Crystal, Symmetry, Theory, Mean atomic volume [A^3/atom]
Ti3NbAl2, P-3m1, DFT (PBEsol), 16.2